GeBiInTe4 (P2, no. 3)
functional: GGA-PBE
mean distance from the In site to its 6 nearest neighbours: 3.269 Å

CdCsAs3O6 (R3, no. 146)
functional: mBJ
remark: doubtful
hole mass (harmonic mean over directions): 1.221 m_e

BaCaHf2O6 (P4/mmm), at 3 GPa
functional: r²SCAN
calculated smallest direct gap: 4.262 eV

Co2CuTe4 (Fd-3m, no. 227)
functional: r²SCAN
remark: doubtful: it includes the strain energy of another functional's geometry
energy of formation: -0.19 eV per atom

NiCuAl3 (P3m1), at 10 GPa
functional: GGA-PBEsol
change in volume: -6.500 %

GePb2C3 (C2/m, no. 12)
functional: GGA-PBEsol
energy of formation: 1.00 eV per atom

Ti2PbSrO6 (I4mm, no. 107), uniaxially strained by -2.25% along [001]
functional: mBJ
calculated smallest direct gap: 2.738 eV

Cd3BeS2Se2 (P3m1, no. 156)
functional: PET-OMAD-S (machine-learned potential)
lowest optical phonon at the zone centre (negative if imaginary): 29.22 cm⁻¹

In2PAs (R3m, no. 160)
functional: PBE+D3(BJ)
remark: without LO-TO splitting
top optical phonon: 304 cm⁻¹

RuCuAl4 (P4/mmm)
functional: GGA-PBE
remark: doubtful: it includes the strain energy of another functional's geometry
energy of formation: -0.27 eV per atom

rock-salt scandium antimonide (Fm-3m, no. 225)
functional: LDA
remark: without LO-TO splitting
top optical phonon: 228 cm⁻¹

vanadium dioxide (Pnma, no. 62)
functional: GGA-PBEsol
largest spin moment on one atom: 1.017 μB